formula  system  theory  remark  result
bilayer of GaSe-type GaInS2 (S-Ga-In-S from the bottom) on PtSe2 midway between AbC AccA and AbC BaaB stacking  sites lettered from the bottom, anions in capitals, strained to a common lattice  rev-vdW-DF2  not checked against measurements; sensitive to the choice of valence shells  energy relative to AbC AccA stacking 18.45 meV per unit cell; interlayer spacing between the facing atomic planes 3.139 Å
antiparallel bilayer of GaSe-type AlS on HfS2 with its upper layer shifted 5/12 of the cell's long diagonal from AbC CbbC stacking  sites lettered from the bottom, anions in capitals, strained to a common lattice, AbC AccA is at 1/3  r2SCAN+rVV10  not checked against measurements  energy relative to AbC AccA stacking 8.01 meV per unit cell; interlayer spacing between the facing atomic planes 3.201 Å; electrostatic potential step (vacuum above minus below) 54.8 mV